DFT results

Within DFT (r2SCAN), Tl2AgAl3Si3O12 in P3 is found to have a magnetic moment of 0.00 μB/atom.
SrHoNiH5 in P213 was studied in r2SCAN with the gap of HSE06, with independent particles, where its optical constant k of the film at 193 nm equals 1.16 and its real part of the film's complex refractive index at 193 nm equals 2.11.
Within HSE06, on the structure from r2SCAN+rVV10, Rb2ErCl5 in Pnma is found to have an optical dielectric constant ε$_{∞}$ calculated with HSE06 of 2.62.
CuInSeS in I212121 was studied in DFT (r2SCAN), where its K$_{0}$ equals 67 GPa.
RuGaAl in Fdd2 was studied in DFT (r2SCAN), where its enthalpy of formation equals -0.62 eV atom⁻¹.
Within Boltzmann equation in r2SCAN, MgZn3O4 in P3m1 (temperature: 300, grain: 20) is found to have an average lattice thermal conductivity at 300 K from the Boltzmann transport equation with r2SCAN of 34.08 W/(m·K), a minimum over directions of the lattice thermal conductivity κ$_{l}$ at 300 K from r2SCAN Boltzmann transport of 25.75 W/(m·K), a ratio of κ$_{L}$ in the most conductive direction to that in the least conductive at 300 K (Boltzmann transport, r²SCAN) of 1.49, an average phonon linewidth-to-frequency ratio at 300 K from the Boltzmann transport equation with r2SCAN of 0.82 %, a relative coherence contribution to the lattice thermal conductivity at 300 K (BTE, r2SCAN) of 0.50 % and an average lattice thermal conductivity at 300 K for a grain size of 20 nm (r2SCAN) of 9 W/(m·K).
rhombohedral ZnAlON in R3m (temperature: 300, grain: 20) was studied in Boltzmann equation in PET-MAD, on a structure that the potential relaxed and DFT didn't, where its ratio of coherences' conductivity κ$_{C}$ to total lattice thermal conductivity at 300 K (Boltzmann equation, machine-learned force field) equals 0.76 %, its Γ$_{4ph}$/Γ$_{total}$ of heat-carrying modes (300 K, BTE, ML potential) equals 5.3 %, its MFP below which phonons contribute 50% of κ$_{lat}$ at 300 K (ML potential, BTE) equals 103.9 nm, its lattice thermal conductivity along the a axis at 300 K from the Boltzmann transport equation with a machine learning interatomic potential equals 60.61 W/(m·K), its bb component of the lattice thermal conductivity tensor at 300 K (BTE with MLIP force constants) equals 60.61 W/(m·K) and its lattice thermal conductivity κ$_{L}$ in the c direction at 300 K from the phonon BTE with a machine learning interatomic potential equals 46.82 W/(m·K).
The (11$\bar{2}$3) surface plane of rhombohedral Mn$_{3}$FeSi$_{4}$ (manganese iron silicide) in R3 was studied in DFT (r2SCAN), where its surface formation energy equals 1.90 J/m^2.
Within hybrid DFT (HSE06), monoclinic As$_{2}$Se$_{5}$ in Cc is found to have a calculated E$_{g}$ (direct) of 1.50 eV.
The (111) surface of Na2Li2B2O5 in Cmcm was studied in DFT (r2SCAN) (remark: may be polar), where its surface formation energy equals 0.73 J/m^2.
Within r2SCAN+rVV10, tetragonal Ba$_{4}$BiGaSb$_{2}$O$_{12}$ in P4/m is found to have a magnetic moment of 0.00 μB/atom.
tetragonal LaBi$_{2}$ intermetallic in I4/mmm was studied in r2SCAN+rVV10, where its crystal density equals 8.31 g/cm³, its E$_{hull}$ (compound itself excluded from the hull) equals 177 meV per atom, its cohesive energy per atom equals 3.79 eV atom⁻¹ and its N(E$_{F}$) equals 0.40 per eV per atom.
Mg2GaSbTe2 in P3m1 was studied in r2SCAN+rVV10, where its enthalpy of formation equals -0.69 eV atom⁻¹.
YScSi2O4N2 in C2/c was studied in DFT (r2SCAN), where its calculated band gap E$_{g}$ equals 3.68 eV.
Within DFT (r2SCAN), hexagonal TiPdSn intermetallic in P6$_{3}$mc is found to have a shear elastic modulus of 52 GPa and a tensile modulus of 136 GPa.
monoclinic Zn$_{2}$Sn$_{2}$AsP$_{3}$ in C2 was studied in strained cells' levels (r2SCAN, without spin-orbit coupling), where its hole deformation potential equals 1.7 eV.